r²SCAN gives AlGe14P (Pm) a calculated bandgap energy of 0.50 eV. r2SCAN+U gives VTl₂F₄ (I4/mmm, #139) a ΔEf of -2.40 eV per atom. r2SCAN+U predicts that Al3VO6 (R-3) has a calculated bandgap energy of 1.45 eV. r²SCAN gives MgCu₂SiO₄ (Pmn2₁, #31) a ρ of 4.52 g/cm³, an energy above the convex hull of competing phases of 181 meV atom⁻¹ and a crystal binding energy relative to isolated atoms of 5.12 eV per atom. r2SCAN+rVV10 predicts that the (111̄) face of Al₂MgTeSe₃ (Cm, #8) (against: water) (remark: about 0.9 eV less on a face of like energy) has an ionization energy (IE) calculated with a semilocal XC functional of 6.02 eV and a semilocal electron affinity χ = E_vac − EC of 4.04 eV. r²SCAN gives YbSiN₂ (I4̄2d, #122) a calculated bandgap energy of 1.14 eV. r²SCAN predicts that the (101) face of MnKS₂ (I4̄2d, #122) has a specific surface energy of 0.44 J/m^2. r²SCAN gives the (011) face of CaNaSbO₄ (P2₁/c, #14) an ionisation energy of 4.70 eV. the study of doping limits (r2SCAN, against HSE06's band edges) predicts that ordered In₀.₂₅Ga₀.₇₅N (I4̄2m, #121) has an E_pin(p-type) − E_VBM of -0.29 eV, an upper limit of the Fermi level under n-type doping, measured down from the CBM of -1.66 eV and a higher of the two doping limits, each measured into the gap from its band edge of -0.29 eV. r²SCAN gives Cu₇Se₄ (C2/m, #12) a ρ of 6.44 g/cm³, an energy above the convex hull of competing phases of 30 meV atom⁻¹, a crystal binding energy relative to isolated atoms of 3.54 eV per atom and a total DOS at the Fermi energy of 0.52 per eV per atom. HSE gives magnesium tungstate (MgWO₄) (P4̄3m, #215) a calculated bandgap energy of 6.16 eV. Experimentally, MgWO4 (wolframite, P2/c) has a band gap of 4.06 eV (direct, optical absorption). DD-r2SCANH with spin-orbit coupling predicts that LuRbO₂ (R3̄m, #166) has a calculated bandgap energy of 6.31 eV. r2SCAN, harmonic predicts that GaPtBa₂O₂ (P4/nmm, #129) has a r2SCAN wavenumber of the lowest Γ-point optical phonon (negative when imaginary) of 36 cm⁻¹, a r2SCAN maximum zone-center phonon frequency without the nonanalytic correction of 503 cm⁻¹, a r2SCAN minimum phonon frequency ω_min over cell-doubling modes (< 0 if imaginary) of 21 cm⁻¹, a r2SCAN imaginary soft-mode frequency (most negative value, 0 if none) of 0 cm⁻¹, a highest phonon frequency calculated with r2SCAN of 503 cm⁻¹ and an avg. phonon freq. (DFT, r2SCAN) of 165 cm⁻¹. r²SCAN gives the (112) face of PtCa₂ (Pnma, #62) a work function Φ of 2.96 eV. HSE gives MgSc6C2O6 (Fmmm) a calculated Eg (direct) of 0.91 eV. HSE predicts that TiGaF₇ (P3₁21, #152) has a calculated bandgap energy of 6.70 eV.